Calculations on a neutral P-on-As antisite (site 2 of 3) in In6N2PAs3 (space group P1) (24-atom cell, from the pure elements) with DFT (LDA) (remark: doubtful: it includes the strain energy of another functional's geometry) yield a formation enthalpy of 0.02 eV.

With DFT-PBEsol, we obtain for the (110) surface of CaLaS₂ (space group P4/mmm) (8.6 Å film) (remark: doubtful) a work function Φ of 2.21 eV.

Calculations on Pd at the Ag position in AgCuAl₃ (space group P3̄m1) (1 in 8) with DFT (LDA) (remark: doubtful: it includes the strain energy of another functional's geometry) yield a substitution energy E_sub of -2.14 eV.

With HISS+SOC, we obtain for PtB (space group P3̄m1) a calculated E_gap of 0.00 eV.